## methylated amorphous SiO$_2$ as a model for SiOCH, with 2.8 Si–CH$_3$ nm⁻² and 1.4 OH nm⁻², reaction [C7H5O2]* + Ru(tmm)(CO)3 → [C7H5O2]Ru(tmm)(CO)2* + CO (Ru(tmm)(CO)3 = tricarbonyl(trimethylenemethane)ruthenium) at a full inhibitor layer of benzoic acid (bound by PhCOOH + OH* → C7H5O2* + H2O; 0.7 per nm²), cell footprint 1.45 nm²
optB88-vdW//r2SCAN+rVV10 results
remark: not checked against measurements; an unconfirmed saddle; one patch of a glass that a learned potential made; the slab may have a lower form
transition-state level, with the zero of energy at the separated reactants: 1.03 eV
activation energy E$_a$ referenced to the adsorbed state: 1.84 eV

## clean TiN(100), reaction [C2H3O2]* + Mo(PhEt)2 → [C2H3O2]Mo(PhEt)* + PhEt (Mo(PhEt)2 = bis(ethylbenzene)molybdenum) at a full inhibitor layer of acetic acid (bound by AcOH → C2H3O2* + ½ H2; 5.6 per nm²), less one molecule per cell,, cell footprint 1.78 nm²
optB88-vdW//r2SCAN+rVV10 results
remark: not checked against measurements; from a constrained structure, not a true saddle
transition-state level, with the zero of energy at the separated reactants: 2.06 eV
activation energy E$_a$ referenced to the adsorbed state: 3.35 eV

## non-crystalline Si$_3$N$_4$, reaction Si-N + NH3 → Si-NH2 + H-N of one molecule with one Si-N bond, scission of a representative 1.74 Å bond, with 4 N around the attacked silicon and 3 Si around the leaving nitrogen, whose other bonds lie 109° and 130° from it
rev-vdW-DF2 on r2SCAN+rVV10 geometries results
remark: barely checked against measurements; a learned potential made the glass; probably about 0.2 eV too low, to judge by coupled cluster on molecules; the attacked bond doesn't fully break; a higher saddle may lie on the way
transition state energy E$_{TS}$ (referenced to the free gas and pristine glass): 2.66 eV

## bare W(110) surface, reaction W(CO)6 → W(CO)5* + CO*, cell footprint 1.13 nm²
rev-vdW-DF2//r2SCAN+rVV10 results
remark: r2SCAN+rVV10 missed its lab check on barriers; a lower path may exist; other bonds change too
transition-state level, with the zero of energy at the separated reactants: -4.61 eV